Calculated properties

DFT (LDA) gives HfVS4 (P-6m2) (+1.6% biaxial strain in the (0001) plane) a magnetization M of 0.10 μB/atom. DFT-PBE gives MnCoP (Pnma) (-2.25% biaxial strain in the (001) plane) a magnetization M of 0.97 μB/atom. In the lab, unstrained MnCoP (Pnma) shows a saturation moment per atom of 1 μB (approximate). DFT-PBE gives Ni7Au (P4/mmm) a magnetization M of 0.53 μB/atom. DFT-r2SCAN gives Fe4RhCo3 (P4/mmm) a magnetization M of 2.33 μB/atom. DFT-PBEsol gives Mn3Fe5 (Cmm2) (+4.5% shear strain between [100] and [001]) a magnetization M of 1.63 μB/atom. DFT-PBEsol predicts that CoNiSi2 (Pmm2) (-1.5% uniaxial strain along [001], other dimensions held) has a magnetization M of 0.06 μB/atom. DFT-PBEsol gives Fe2CuNi (R-3m) a magnetization M of 1.39 μB/atom. PBE+D3(BJ) gives VAsCl (P3m1) a magnetization M of 0.07 μB/atom. rev-vdW-DF2 gives Ge2TiSbTe5 (P3m1) (-3% uniaxial strain along [11-20]) a magnetization M of 0.10 μB/atom. DFT-PBE gives Fe2Sb (P4/nmm) a magnetization M of 1.60 μB/atom. DFT-r2SCAN gives MnAg3 (Pmm2) a magnetization M of 1.07 μB/atom. PBE+U gives V2Cr2TlO10 (C2/m) a magnetization M of 0.20 μB/atom. PBE+U predicts that CaLaCo2O6 (Fm-3m) has a magnetization M of 0.40 μB/atom. DFT-r2SCAN predicts that Ag2ZnMnF7 (Imma) has a magnetization M of 0.36 μB/atom. DFT-PBE gives MgCu3O4 (P-43m) (at 4 GPa) a magnetization M of 0.32 μB/atom. DFT-PBEsol predicts that La2MnSiO6 (P4/mmm) has a magnetization M of 0.33 μB/atom. PBE+D3 gives CuZnCl4 (P-4m2) a magnetization M of 0.17 μB/atom. DFT (LDA) predicts that MoVP2I2 (P-6m2) (at 1.5 GPa) (remark: doubtful) has a magnetization M of 0.26 μB/atom. vdW-DF-cx predicts that FeNbTe3 (P21/m) (spins alternating (010) planes) has a magnetization M of 0.00 μB/atom. rev-vdW-DF2 gives MnNbSe4 (P-6m2) a magnetization M of 0.37 μB/atom. PBE+U gives V5Bi3O14 (Cm) a magnetization M of 0.09 μB/atom. DFT (LDA) gives RuCo4Ni2 (Cm) (+0.8% biaxial strain in the (010) plane) a magnetization M of 0.95 μB/atom. DFT-r2SCAN gives TlMnSnF7 (Cmcm) a magnetization M of 0.00 μB/atom. r2SCAN+D3(BJ) predicts that ZrVCSi (R3m) has a magnetization M of 0.19 μB/atom.